First-principles data

crystal	method	median optical excitation energy [eV]
ST12 silicon	HSE06+BSE	3.158